Computed values

Compound  Space group  Case  Theory  Remark  Result
Ba4ErRu3O12  Cm  (010) surface, ending in half a plane of O over half a plane of O and Ba4ErRu3O4  r2SCAN  4f levels left out  directionally averaged tensile surface stress -0.3 N/m
triclinic ScAu₃O₆  P1̄, No. 2  Cl at the O position, Wyckoff 2i, at 0.24 0.69 0.15 in direct coordinates  HSE06  -  (+/0) charge transition level above the VBM 1.74 eV; (+/0) charge transition level below the CBM 0.80 eV
hexagonal AuK₅P₂  P6₃/mmc, No. 194  Sr at the K position, 4f (1/3, 2/3, z) with z = 0.05  r²SCAN+rVV10 with HSE06 band edges  -  (+/0) charge transition level above the VBM 1.19 eV; (+/0) charge transition level below the CBM 0.04 eV
(101)-oriented tetragonal MoCrO₄F surface  P4/nmm, No. 129  outermost layer half a plane of O, subsurface half a plane of F, half a plane of O and Mo, from the bulk band edges  HSE06  -  E_vac − E_VBM 9.43 eV
orthorhombic ZnGeN₂  Pna2₁, No. 33  C at the N position, 4a position, fractional coordinates 0.1, 0.14, 0.39, equilibrated with the crystal's decomposition phases  r²SCAN with HSE06 band edges  -  defect formation energy ΔH_D,q (q = +3, E_F = E_V) 2.31 eV; defect formation energy ΔH_D,q (q = +2, E_F = E_V) 2.83 eV; defect formation energy ΔH_D,q (q = 0, E_F = E_V) 2.63 eV; defect formation energy ΔH_D,q (q = -1, E_F = E_V) 4.05 eV
3R-MoSeS  -  Mo vacancy  r²SCAN+rVV10 with HSE06 band edges  further charges may be stable  (0/−) charge transition level above the VBM 0.35 eV; (0/−) charge transition level below the CBM 1.02 eV; (−/2−) charge transition level above the VBM 0.76 eV; (−/2−) charge transition level below the CBM 0.61 eV; (2−/3−) charge transition level above the VBM 1.15 eV; (2−/3−) charge transition level below the CBM 0.22 eV
Ca2Ir5B4  Fmmm  (001) surface, ending in 2 B over Ca and, on the other side, ending in 3 Ir over 2 B  r2SCAN  -  average surface energy 2.49 J/m²; azimuthally averaged mean surface stress (tensile > 0) 1.8 N/m
GeSe₁.₉₃₈O₀.₀₆₂  I4̄2d, No. 122  random solid solution  r²SCAN+rVV10  -  average volume per atom 26.7 Å3/atom
Ag3SnP7  P21/m  (010) surface, ending in half a plane of AgSnP over Ag, from the bulk band edges  r2SCAN  -  E_vac − E_VBM 4.70 eV
Ca2Al2O5  Fmmm  Al vacancy, site 8g at 0.32 0 0, in the growth that favours it most  r²SCAN with HSE06 band edges  -  formation energy (E_F = E_g/2) 0.36 eV
tetragonal CuCaN  P4₂/mmc, No. 131  Si at the N position, growth conditions giving the lowest defect formation energy  r²SCAN with HSE06 band edges  further charges may be stable  formation energy (E_F = E_g/2) 6.04 eV
orthorhombic ZnCu₂GeS₄  -  Cr at the Zn position, growth conditions giving the lowest defect formation energy  r²SCAN with HSE06 band edges  -  formation energy (E_F = E_g/2) 1.18 eV
hexagonal ZrSe₂  P6̄m2, No. 187  layer: kind 2 of 3  r²SCAN+rVV10  -  χ (monolayer) 5.58 eV; layer thickness between outermost atomic planes 3.35 Å; monolayer strain on release from the crystal -1.2 %; stacking period per layer in the parent crystal 6.42 Å; shortest interatomic distance between layers 3.79 Å
Rb2LiDyBr6  Fm-3m  (100) surface, ending in half a plane of Rb2Br2 over LiDyBr4, from the bulk band edges  r²SCAN+rVV10  4f levels left out  electron affinity χ 1.54 eV
(100)-oriented tetragonal Mo₅W₂V surface  I4/mmm, No. 139  outermost layer VW₂Mo, subsurface 4 Mo and, on the other side, outermost layer 4 Mo, subsurface VW₂Mo  r2SCAN  -  average surface energy 3.81 J/m²; azimuthally averaged mean surface stress (tensile > 0) 3.2 N/m
(110)-oriented orthorhombic PrSiP₃ surface  Pna2₁, No. 33  outermost layer Pr, subsurface P, Pr, SiP, SiP₂, P, Si, 4 P, P and PrP₂  r2SCAN  -  Δz of surface Pr (positive away from the slab center) -0.44 Å
monoclinic ZrO₂  P2₁/c, No. 14  defect pair of an O interstitial and Ta at the Zr position  HSE06  Ta_Zr–O_i(+1) is lower with its parts further apart  (2+/+) charge transition level above the VBM 1.01 eV; (2+/+) charge transition level below the CBM 4.20 eV; (+/−) charge transition level above the VBM 2.15 eV; (+/−) charge transition level below the CBM 3.06 eV
(010)-oriented orthorhombic Sn₇Gd₃ surface  Cmmm, No. 65  outermost layer Gd, subsurface Sn  r2SCAN  -  electron work function 2.72 eV
hexagonal Al₃Hf₅N  P6₃/mcm, No. 193  neutral Hf vacancy, Wyckoff position 4d (1/3, 2/3, 0), Hf-rich conditions  r2SCAN  -  E_form 2.44 eV
orthorhombic ordered Mg₀.₅Zn₀.₅O  Pmc2₁, No. 26  -  r2SCAN  -  closest Mg–O contact distance 1.96 Å; closest Zn–O contact distance 1.97 Å
(011̄2)-oriented rhombohedral Sn₂Co₃Zr₂ surface  R3m, No. 160  outermost layer 2 Zr, subsurface 2 Co and, on the other side, outermost layer Co, subsurface 2 Sn  r2SCAN  -  average surface energy 1.85 J/m²; azimuthally averaged mean surface stress (tensile > 0) 1.7 N/m
niocalite (NbCa₇Si₄O₁₇F)  -  (010) surface plane, outermost layer half a plane of O, subsurface O, 2 O (out of 3 O), half a plane of O and Si  r2SCAN  -  E_surf 1.53 J/m²
romarchite (SnO)  -  O vacancy  HSE06  -  total magnetic moment in charge state +2 0 μB; total magnetic moment in charge state 0 0 μB
α-ZnP2  P43212  C on P's site, site 8b at 0.01 0.02 0.37  r²SCAN with HSE06 band edges  -  spectral width of the emission at room temperature (e⁻ capture, initial q = 0) 0.24 eV